Simulation summary

* Cl₂HgO₂Pb₂ in C2/m, No. 12: HSE03 computed energy gap 3.0 eV
* Al₃Fe₂Si in Fd3̄m, No. 227, substitutional Cu impurity at the Al site, on 1 of 12 sublattice sites: HSE density of electronic states g(E) within roughly 0.4 eV on either side of the Fermi level 0.298 states/eV per atom
* Mg₂NiSi(112̄0) in P6₃/mmc, No. 194, film thickness 6.1 Å: MS-PBEl (remark: doubtful) density of electronic states g(E) within roughly 0.2 eV on either side of the Fermi level 0.427 states/eV per atom
* Ruddlesden-Popper Sr2TiO4 in I4/mmm, Pb substituting for Ti, 1 in 5: r²SCAN length of lattice vector a 3.955 Å, lattice parameter c 12.60 Å, mean dopant-site bond length (CN = 6) 2.111 Å, ΔV_atom/V_atom 3.572 %
* Ag₂Gd(101) in I4/mmm, No. 139, film thickness 13.7 Å: r²SCAN surface energy per unit area 1.3 J m-2
* O₃₂Pb₂Ta₁₅ in R3̄, No. 148: MACE-MPA-0 (machine-learned potential) ω_max(Γ) of the simulation cell 864.9 1/cm
* B₂CoMn₂ in Cmmm, No. 65: PBEsol+DMFT largest paramagnetic-state d-shell local moment at long times 1.738 Bohr magnetons, instantaneous d-shell moment (maximum over sites) 2.517 Bohr magnetons
* AuLa₅Ru₂ in Fmmm, No. 69, neutral Au-site vacancy, 32 atoms/cell: GGA-PBEsol density of electronic states g(E) within roughly 0.4 eV on either side of the Fermi level 0.932 states/eV per atom